Computed values

| Crystal | Space group | Case | Functional | Result |
|---|---|---|---|---|
| ordered PbS$_{0.2}$Te$_{0.8}$ | I4/mmm | 4.5 GPa | HSEsol | computed lowest direct band-gap energy E$_{dir}$ 0.337 eV |
| CoWSi$_2$ | P4/mmm | - | PET-OMat-S (machine-learned potential) | G$_{VRH}$ 74.93 GPa; Young's modulus (Voigt–Reuss–Hill average) 200.4 GPa; Hill-averaged Poisson ratio 0.337; longitudinal sound velocity v$_l$ (polycrystalline) 5.599 km s⁻¹; shear sound speed (polycrystalline) 2.775 km s⁻¹; θ$_D$ from elastic constants 396.9 K |